Calculated properties

Task: estimate the scalar-relativistic LDA result for an isolated system of one neutral argon atom and one neutral niobium atom (collision: head-on, energy: CM frame, electronic state: lowest found) (remark: not checked against measurements).
Answer: classical turning point at 1000 eV 0.552 Å and classical turning point at 3000 eV 0.3779 Å

Task: estimate the r²SCAN result for Mo_Ti substitutional defect in amorphous Ti38B25N37 (mean value over the sites sampled) (remark: a learned potential made the glass).
Answer: QTAIM charge of Mo 1.11 e, Bader atomic volume of Mo 13.7 Å^3, magnetic moment per Mo atom 0.0 Bohr magnetons and distance between Mo and the closest atom 2.07 Å

Q: What does rev-vdW-DF2 give for CO on the bare titanium (0001) surface (adsorbed without dissociation, 0.84/nm²) (remark: the same calculation in r2SCAN+rVV10 missed its lab check; the program warned about an electronic state)?
A: The ΔE_ads (negative means binding) is -3.54 eV.

Task: estimate the LAK on r²SCAN geometries result for an In atom (bonded to 5 O; to 6 O without the defect; 2.32 Å from the defect) at an O vacancy holding one H (charge +1; as H on metal; the missing O was bonded to 3 In; nearest metals In at 1.9 Å, In at 2.2 Å, In at 2.3 Å, Ga at 2.9 Å and Ga at 3.5 Å) in InGaZnO4 quenched into the amorphous state at 3 K ps⁻¹ (remark: such values missed their lab check, which had only other elements; a learned potential made the glass).
Answer: ¹¹⁵In nuclear quadrupole coupling constant (C_Q) 191 MHz

Task: estimate the rev-vdW-DF2 result for OH on O-precovered Mo(110) (15.2 O/nm²) (periodic surface cell of 1.12 square nanometres) (remark: the surface itself rearranges).
Answer: shortest O–Mo bond length between adsorbate and surface 1.90 Å and d(O–H) in the adsorbate 0.98 Å

Q: What does LAK give for LaIr2As2 in P4/nmm (r2SCAN-optimized geometry)?
A: The resistivity–mean free path product for transport along a, constant-λ approximation is 18.0 ×10⁻¹⁶ Ω m², the ρλ along the c axis at constant λ is 31.3 ×10⁻¹⁶ Ω m² and the ρ×λ figure of merit (constant mean free path, from the isotropic average of the conductivity tensor) is 20.9 ×10⁻¹⁶ Ω m².

Q: What does ωB97X-D3(BJ) give for gaseous ZrHCl (name: chlorohydridozirconium)?
A: The distance between the zirconium and hydrogen atoms is 1.874 Å, the distance between the zirconium and chlorine atoms is 2.346 Å and the Cl-Zr-H bond angle is 126 °.

Task: estimate the r²SCAN result for the Σ17 (334)[1-10] symmetric tilt grain boundary in bcc Ta (remark: a lower structure may exist; may depend on the cell's size).
Answer: radius of the largest sphere that contains no nucleus 2.11 Å

Task: estimate the r²SCAN ΔSCF result for an In atom (neighbours O at 2.02, 2.11, 2.16, 2.20 and 2.47 Å; nearest metal In at 3.12 Å; 2.2 Å from the defect) at an O vacancy (charge +2; the missing O was bonded to 4 In; nearest metals In at 2.2 Å, In at 2.5 Å, In at 2.9 Å, In at 3.0 Å and In at 3.6 Å) in amorphous In2O3 (remark: not checked against measurements; a learned potential made the glass; without the cell's charged background, about 0.2 eV higher per unit of positive charge).
Answer: In 3d BE shift vs. mean In BE of the defect-free film 0.81 eV

Task: estimate the r²SCAN result for an In atom (neighbours O at 2.03, 2.04, 2.22 and 2.60 Å; H at 1.80 Å; nearest metal In at 3.32 Å; 1.8 Å from the defect) at an O vacancy holding one H (charge +1; as H on metal; the missing O was bonded to 4 In; nearest metals In at 2.0 Å, In at 2.1 Å, In at 2.2 Å, In at 2.8 Å and In at 3.7 Å) in a-In–Ga–Zn–O with cation ratio In:Ga:Zn = 4:1:1 (remark: not checked against measurements; a learned potential made the glass; without the cell's charged background, about 0.2 eV higher per unit of positive charge; with the core hole its sign may differ).
Answer: ΔEB(In 1s, initial state) with respect to the pristine-film In average 0.50 eV and initial-state In 1s core-level binding energy shift relative to the same atom in the defect-free structure 0.44 eV

Task: estimate the transition-state theory on RPBE with r²SCAN+rVV10's prefactor result for a single Mo adatom on Pt-substituted Ru(0001) (Pt in 1/4 of the top layer) (remark: not checked against measurements; the added element's arrangement is assumed).
Answer: adatom hop rate per path along the easy diffusion direction at 25 °C 8.7e-07 s⁻¹, adatom hop rate per path along the easy diffusion direction at 100 °C 0.0044 s⁻¹, adatom hop rate per path along the easy diffusion direction at 250 °C 73 s⁻¹ and adatom hop rate per path along the easy diffusion direction at 400 °C 16000 s⁻¹

Task: estimate the transition-state theory with Eckart tunneling on ωB97M-V//ωB97X-D3(BJ) result for the gas-phase oxidative addition IrCl3 + H2 → IrH2Cl3 (remark: this method missed its lab check on rates; a lower saddle may exist; needs a change of spin, so may be far slower; overstated, as the saddle lies below the reactants; may be far slower at low pressure; strong spin-orbit coupling is left out).
Answer: log10 of the triplet-channel high-pressure limiting rate coefficient in cm³ molecule⁻¹ s⁻¹ at 100 °C -11.3, log10 of the triplet-channel high-pressure limiting rate coefficient in cm³ molecule⁻¹ s⁻¹ at 200 °C -11.3, log10 of the triplet-channel high-pressure limiting rate coefficient in cm³ molecule⁻¹ s⁻¹ at 300 °C -11.3 and log10 of the triplet-channel high-pressure limiting rate coefficient in cm³ molecule⁻¹ s⁻¹ at 400 °C -11.3

Q: What does DLPNO-CCSD(T)/CBS//B3LYP-D4 plus ωB97M-V/SMD solvation give for the aqueous reaction in which ethaneperoxoic acid oxidizes Si(OH)F2-H at its Si–H bond (3 additional explicit water molecules, 1 M etchant, stepwise oxidation) (remark: this method missed its lab check)?
A: The ΔG of the reactant complex vs. separated reactants (25 °C) is 22.9 kJ/mol, the free energy of TS1 (Si–O formation with H transfer) relative to the isolated reactants at 25 °C is 47.5 kJ/mol, the G_rel of the 1st intermediate (adduct, T = 25 °C, referenced to separated reactants) is 46.2 kJ/mol, the Gibbs free energy change from the separated reactants to the second intermediate, an adduct, at 25 °C is 42.1 kJ/mol, the TS3 free energy referenced to the free reactants (Si-O bond making, 25 °C) is 60.0 kJ/mol and the Int3 adduct free energy vs. free reactants (25 °C) is 29.4 kJ/mol.

Q: What does r²SCAN give for polar orthorhombic (Pca21) ZrO2 with Y on 6.25% of the cation sites and compensating vacancies on 1.56% of the O sites (ε = +1% (biaxial), (111) film, Zr30Y2O63 SQS supercell, uniform P reversal, oxygen moving across the cation planes via a Pbcm structure) (remark: not checked against measurements)?
A: The barrier height for polarization switching is 151.3 meV per formula unit, the ΔE between final and initial polarization states, E_final − E_initial, with dopants kept on their original sites is 0.0 meV per formula unit and the half of the polarisation reversal 2P_s along the c-axis is 69.4 μC/cm2.

Task: estimate the DD-r²SCAN result for Si on Ga's site next to interstitial O in β-Ga2O3 in C2/m (in its lowest form at each charge) (remark: not checked against measurements).
Answer: lowest principal value of the force dipole tensor at defect charge q = -1, Fermi level at the top of the valence band (positive when it dilates the crystal) 3.6 eV, intermediate principal value of the elastic dipole tensor (positive = expansive) for charge state -1, Fermi level at the VBM 8.8 eV and maximum principal elastic dipole, charge -1, EF − E_VBM = 0 (positive for expansion) 10.5 eV

Task: estimate the HSE06 ΔSCF on r²SCAN+rVV10 geometries result for a surface O atom (bonded to Si, and to Hf of the adsorbate; 0.3 Å below the adsorbate-free surface's top heavy atom) beside the adsorbed product of the step O-Hf(NEt2)3* + NH3 → O-Hf(NH2)(NEt2)2* + HNEt2 (earlier: Hf(NEt2)4 binds at O-H and loses NEt2 as HNEt2) on silanol-terminated SiO2 (α-cristobalite, (101) face) with 4.9 single ≡Si–OH sites per nm² (θ = 0.61 nm⁻²) (remark: its lab check passed, but had no case like this; the product may have lower forms).
Answer: O 1s binding energy (referenced to the vacuum level of the adsorbate-free surface, calibrated to one measured line) 536.35 eV and EB(O 1s) − EB(substrate O 1s) -1.60 eV

Q: What does r²SCAN ΔSCF on r²SCAN+rVV10 geometries give for a C atom (in CH3; bonded to 3 H, and to Al of the surface) of reacted SiMe3(OMe) (split into C3H9OSi (on Al and O) and CH3 (on Al)) on pristine (0001) facet of α-phase Al2O3 (θ = 0.73 nm⁻²) (remark: its lab check passed, but had no case like this; other products may be lower)?
A: The C 1s binding energy (referenced to the vacuum level of the adsorbate-free surface, calibrated to one measured line) is 288.08 eV.

Q: What does r²SCAN+rVV10 give for individual Ni atom on a free-standing 1H-WSe2 membrane with a single-atom W vacancy (deposited from above, final relaxed position)?
A: The QTAIM charge of Ni is 0.39 e, the Hirshfeld moment on Ni is 0.00 Bohr magnetons, the net spin moment is 0 Bohr magnetons, the closest Ni–Se distance is 2.32 Å and the closest Ni–W distance is 2.86 Å.

Q: What does r²SCAN+rVV10 give for a free-standing (-111) film of 5 cation layers cut from monoclinic (P21/c) HfO2 (with 3 HCl taken up on each face per 44 Å² cell) (remark: not checked against measurements)?
A: The surface stress component parallel to the 6.69 Å lattice vector (positive = tensile) is -2.82 N/m, the τ⊥ (surface stress normal to the 6.69 Å cell edge, tension positive) is -3.02 N/m and the absolute value of the shear surface stress τxy with x parallel to the 6.69 Å lattice vector is 0.38 N/m.

Task: estimate the r²SCAN+rVV10//rev-vdW-DF2 result for the reaction cyclo[CH(SiCl2)CHCHCHCH]* → (Cp)* + SiCl2* on Si-terminated CoSi2(111) (remark: not checked against measurements).
Answer: reaction energy for separately adsorbed reactants and products -0.01 eV

Q: What does HISS give for a-In-Ga-Zn-O (In:Ga:Zn = 4:2:3) containing an H_i defect (168-atom model no. 3, EF = E_CBM, chemical potential from ½H2) (remark: a learned potential made the glass; not checked against measurements; includes a lasting rearrangement of the glass)?
A: The lowest formation energy over all sites for a hydroxyl next to two trapped electrons at charge -1 is -0.98 eV.

Task: estimate the r²SCAN + a Boltzmann size-effect model result for Heusler Ni2ZnGe ((111) surface orientation, [10-1] transport direction, no grain boundaries, purely diffuse surface scattering) (remark: not checked against measurements; its bulk resistivity comes from a calculation that missed its lab check).
Answer: ρ(295 K) of a square wire, w = h = 5 nm 29.9 μΩ-cm, ρ(295 K) of a square wire, w = h = 10 nm 22.1 μΩ-cm and ρ(295 K) of a square wire, w = h = 20 nm 18.1 μΩ-cm

Q: What does harmonic transition-state theory on optB88-vdW//rev-vdW-DF2 give for the reaction Ni(dmap)* → Ni(CH3N(CH3)CHCH(CH3)O)* + H* on Si-terminated NiSi2(111) (dmap: 1-dimethylamino-2-propoxide) (remark: the same calculation in rev-vdW-DF2 missed its lab check on barriers; the barrier may be too low, as DFT didn't follow the whole path)?
A: The log10 k_fwd (s⁻¹) at 200 °C is -5.0, the log10 k_fwd (s⁻¹) at 300 °C is -1.7, the log10 k_fwd (s⁻¹) at 400 °C is 0.6 and the log10 of the site-normalized backward rate constant in s⁻¹ at unit coverages, 300 °C is 1.6.

Task: estimate the LAK + Landauer transport result for F solutes at the symmetric Σ11 (113)[1-10] tilt boundary in fcc Ir (substitutional (Ir replaced), solute loading 2.72 atoms per nm²) (remark: the same calculation in r2SCAN missed its lab check on pure metals' clean boundaries).
Answer: impurity-induced excess boundary resistance (resistance × area) 0.199 fΩ m², specific resistance 0.499 fΩ m², R̄ 50.0 % and ballistic Landauer conductance per unit area 1.002 ×10¹⁵ S/m²